Within r2SCAN+rVV10, a C atom (in C4H12NSi; bonded to 3 H and C; one of 2 alike) of the adsorbed product of the step O-H* + SiH2(NEt2)2 → O-SiH2(NEt2)* + HNEt2 on hydroxylated bixbyite In2O3(111), with 3.4 bridging OH per nm² (coverage 0.56 per nm²) (remark: the product may have lower forms) is found to have a bond distance R(C–H) of 1.09 Å, a C–C bond length of 1.52 Å and a height z (z = 0 at the top heavy atom of the adsorbate-free surface) of 2.0 Å.